the reaction Al(CH2CHCH2)(N(CH3)2)* → Al(N(CH3)2)* + CH2CHCH2* on Al-terminated Ni2Al3(10-11) was studied in harmonic transition-state theory on RPBE//rev-vdW-DF2 (remark: the barrier may be too low, as DFT didn't follow the whole path), where its log₁₀ of the forward rate constant k_f (s⁻¹) at 200 °C equals 3.7, its log₁₀ of the forward rate constant k_f (s⁻¹) at 300 °C equals 5.5, its log₁₀ of the forward rate constant k_f (s⁻¹) at 400 °C equals 6.7 and its lg(k_rev/s⁻¹) at 300 °C, site-normalised, unit coverages equals 6.3.

the reaction SiH3N(CH3)2* → SiH2N(CH3)2* + H* on Si-terminated tetragonal MoSi2(112) precovered with 3.6 (Cp) per nm² (lateral cell area: 1.65 nm²) was studied in harmonic transition-state theory on r²SCAN+rVV10//rev-vdW-DF2 (remark: the same calculation in rev-vdW-DF2 missed its lab check on clean surfaces' barriers; the layer rearranges into a higher form than its reference, and a lower one may exist; the search may have missed a lower arrangement of the layer; may be too fast, as any rise to the separated fragments isn't counted), where its log₁₀ of the forward rate constant k_f (s⁻¹) at 200 °C equals -1.3, its log₁₀ of the forward rate constant k_f (s⁻¹) at 300 °C equals 0.6, its log₁₀ of the forward rate constant k_f (s⁻¹) at 400 °C equals 2.0 and its base-10 logarithm of the reaction probability per incident gas molecule at 300 °C, if not blocked by the layer equals -12.4.

HCOOH(ads) → CHOH(ads) + O(ads) on MeCp-covered Ru(0001) (1.9 MeCp/nm²) (lateral cell area: 1.59 nm²) was studied in harmonic transition-state theory on optB88-vdW//rev-vdW-DF2 (remark: the same calculation in rev-vdW-DF2 missed its lab check on clean surfaces' barriers), where its log₁₀ of the forward rate constant k_f (s⁻¹) at 200 °C equals 4.4, its log₁₀ of the forward rate constant k_f (s⁻¹) at 300 °C equals 5.7 and its log₁₀ of the forward rate constant k_f (s⁻¹) at 400 °C equals 6.7.

the cleavage of CHCHCCHC* into CHCHCCC* and H* on Al/Cu-terminated η2-CuAl(001) (setting with b shortest and a longest) was studied in harmonic transition-state theory on optB88-vdW//rev-vdW-DF2 (remark: the same calculation in rev-vdW-DF2 missed its lab check on barriers), where its log₁₀ of the forward rate constant k_f (s⁻¹) at 200 °C equals -0.8, its log₁₀ of the forward rate constant k_f (s⁻¹) at 300 °C equals 1.7, its log₁₀ of the forward rate constant k_f (s⁻¹) at 400 °C equals 3.5 and its lg(k_rev/s⁻¹) at 300 °C, site-normalised, unit coverages equals 2.9.